Mo3TaS6Se2 (P-6m2), chlorine-for-sulfur substitution (site 3 of 3), 1 in every 18 substituted
functional: rVV10
substitutional energy: 0.85 eV

Zn5Sr (P6/mmm), potassium-for-strontium substitution, 1 in every 6 substituted
functional: PET-OMat-S (machine-learned potential)
substitutional energy: 1.39 eV

Cs2LiBiCl6 (Fm-3m), Pb substituting for Bi, 1 in 4
functional: LDA
remark: doubtful: it includes the strain energy of another functional's geometry
substitutional energy: 0.86 eV

Cd3BeO4 (Pmn2_1), copper-for-cadmium substitution (site 2 of 2), 1 in every 12 substituted
functional: r²SCAN
substitutional energy: 1.58 eV

NiPdF6 (R-3), copper-for-nickel substitution, 1 in every 4 substituted
functional: SCAN+rVV10
remark: doubtful: it includes the strain energy of another functional's geometry
substitutional energy: 1.78 eV

Pd3Au8 (C2/m), Hg substituting for Au (site 3 of 4), 1 in 24
functional: HSE
substitutional energy: -0.29 eV

Al4CuCo2Ru (P4/mmm), gallium-for-cobalt substitution (site 1 of 2), 1 in every 8 substituted
functional: HSE
substitutional energy: 1.50 eV

VTi2O6 (C222), chromium-for-vanadium substitution, 1 in every 4 substituted
functional: r²SCAN
substitutional energy: 1.67 eV

GaIr5Mg2B2 (P4/mbm), aluminum-for-gallium substitution, 1 in every 4 substituted
functional: rev-vdW-DF2
remark: doubtful: it includes the strain energy of another functional's geometry
substitutional energy: -0.80 eV

Nb5Ge3 (Fmmm), iridium-for-germanium substitution (10-fold site), 1 in every 12 substituted
functional: GGA-PBEsol
remark: doubtful
substitutional energy: 0.80 eV

fluorite-type Sn2Pt, molybdenum-for-tin substitution, 1 in every 16 substituted
functional: MACE-MPA-0 (machine-learned potential)
substitutional energy: 1.50 eV

γ-Ni, indium at a substitutional site, 1 in every 27 substituted
functional: r²SCAN
remark: doubtful: it includes the strain energy of another functional's geometry
substitutional energy: 0.53 eV

SnTi3 (Pm-3m), zirconium-for-tin substitution, 1 in every 8 substituted
functional: SevenNet-0 (machine-learned potential)
substitutional energy: 1.94 eV

AlCo2Si2 (P-3m1), tin-for-aluminum substitution, 1 in every 9 substituted
functional: HSE
substitutional energy: 2.15 eV

cinnabar CdTe (P3121), Se substituting for Te, 1 in 12
functional: r²SCAN
substitutional energy: -0.29 eV

CuIr3Hf4 (I4/mmm), nickel-for-iridium substitution (8-fold site), 1 in every 12 substituted
functional: r²SCAN
substitutional energy: 1.40 eV

CaGeO3 perovskite (Pnma), sulfur-for-oxygen substitution (4-fold site), 1 in every 24 substituted
functional: HSE
substitutional energy: 4.72 eV

Zr2Si (I4/mcm), Mg substituting for Zr, 1 in 16
functional: PET-OMat-S (machine-learned potential)
substitutional energy: 1.50 eV

BiPdS (P2_13), iodine-for-sulfur substitution, 1 in every 8 substituted
functional: r²SCAN
substitutional energy: 0.80 eV

AuCu3 (P63/mmc), Mn substituting for Cu, 1 in 18
functional: HSE
substitutional energy: -0.32 eV

Y8GeTe3Se3 (R-3m), iodine-for-tellurium substitution, 1 in every 6 substituted
functional: optPBE-vdW
remark: doubtful: it includes the strain energy of another functional's geometry
substitutional energy: 0.86 eV

epsilon-InSe, cadmium-for-selenium substitution (site 1 of 2), 1 in every 16 substituted
functional: r2SCAN+rVV10
remark: doubtful: it includes the strain energy of another functional's geometry
substitutional energy: 2.77 eV

AlGaInSb3 (Pm), lead-for-aluminum substitution (site 2 of 2), 1 in every 4 substituted
functional: GGA-PBEsol
substitutional energy: 0.90 eV

beta-ZrSi (Cmcm), hafnium-for-zirconium substitution, 1 in every 12 substituted
functional: N12
substitutional energy: 0.26 eV

Al2AgPdLa (Cmme), zinc-for-aluminum substitution (5-fold site), 1 in every 12 substituted
functional: PET-OMat-S (machine-learned potential)
substitutional energy: 0.56 eV

Sn2SrCs2S4 (C2/m), thallium-for-tin substitution, 1 in every 6 substituted
functional: GGA-PBEsol
substitutional energy: 0.58 eV

Hf2AlGe4 (P-4m2), Nb substituting for Hf, 1 in 8
functional: MACE-MPA-0 (machine-learned potential)
substitutional energy: 0.52 eV

Ti2NiB2 (P4/mbm), Pd substituting for Ni, 1 in 8
functional: r2SCAN+rVV10
substitutional energy: 0.22 eV

In4S3Se2Te (Cm), arsenic-for-selenium substitution (site 1 of 2), 1 in every 6 substituted
functional: r²SCAN
remark: doubtful: it includes the strain energy of another functional's geometry
substitutional energy: 1.82 eV

Mo7W5 (P2/m), vanadium-for-molybdenum substitution (site 4 of 4), 1 in every 14 substituted
functional: r²SCAN
substitutional energy: -0.49 eV

AgAu5 (P4/mmm), copper-for-silver substitution, 1 in every 4 substituted
functional: GGA-PBEsol
substitutional energy: 0.21 eV

In3Ga5Se4S4 (P1), P substituting for S (site 2 of 4), 1 in 8
functional: LDA
remark: doubtful: it includes the strain energy of another functional's geometry
substitutional energy: 1.88 eV